Calculated properties

compound	space group	system	method	remark	result
Ti3TaRu4 intermetallic	P4/mmm, #123	(110)-oriented surface, 10.9 Å film	r2SCAN	-	surface energy 2.62 J/m2
Fe2CoNi4 intermetallic	I4/mmm, #139	-	BEEF-vdW	doubtful: it includes the strain energy of another functional's geometry	formation energy 0.00 eV/atom
FeIr2Ni8 intermetallic	C2/m, #12	(001)-oriented surface, 10.9 Å film	r2SCAN	-	surface energy 2.78 J/m2
indium gallium fluoride InGaF6	R-3, #148	(11-20)-oriented surface, 10.3 Å film	HSE06	-	electron affinity 5.90 eV